DFT results

Task: estimate the PBEsol result for ordered Zr₂As₀.₇₅P₀.₂₅ (I4mm).
Answer: vL (polycrystal) 5.452 km s⁻¹, polycrystalline transverse sound velocity 2.822 km s⁻¹ and Debye characteristic temperature from elastic data 353.0 K

Task: estimate the PBEsol result for ordered Y₂Se₀.₅S₂.₅ (Cm).
Answer: vL (polycrystal) 4.894 km s⁻¹, polycrystalline transverse sound velocity 2.877 km s⁻¹ and Debye characteristic temperature from elastic data 322.9 K

Task: estimate the PBEsol result for MgZnGeSeS₃ (P1).
Answer: vL (polycrystal) 4.358 km s⁻¹, polycrystalline transverse sound velocity 2.462 km s⁻¹ and Debye characteristic temperature from elastic data 291.0 K

Task: estimate the PBEsol result for Al₂Ga₂PAsSb₂ (Amm2).
Answer: vL (polycrystal) 4.962 km s⁻¹, polycrystalline transverse sound velocity 2.820 km s⁻¹ and Debye characteristic temperature from elastic data 319.3 K